DFT results

HSE06 ΔSCF on r2SCAN+rVV10 geometries predicts that a surface Hf atom (bonded to 6 O, and to O of the adsorbate; 1.2 Å below the adsorbate-free surface's top heavy atom) beside intact adsorbed acetic acid on bare m-HfO₂(001) surface (surface coverage 0.95 nm⁻²) (remark: its lab check passed, but had no case like this; the surface is metastable, as it has a lower form; at best metastable, as a reacted form is lower; a bond of the surface opens; less sure for a transition metal in a compound) has a core-level Hf 4f7/2 binding-energy shift (relative to the substrate's own line) of 0.11 eV.